Simulation summary

We ran PBEsol on MgY2Zn (P4/mmm) and found that its average DOS within approximately ±0.2 eV of the Fermi level is 1.075 states/eV per atom, its mean Fermi velocity ⟨vF⟩ is 2.057 10⁵ m/s, its G_VRH is 28.04 GPa, its Hill-averaged Young's modulus is 71.04 GPa, its stiffness matrix element C11 is 79.36 GPa and its stiffness matrix element C12 is 42.31 GPa. We ran r²SCAN on LuAlNb2O8 (Cm) and found that its highest zone-center phonon frequency of the computed cell is 911.4 cm^-1 and its ΔE_mix vs. C2/m AlNbO4 and C2/m LuNbO4 is 69.90 meV atom⁻¹.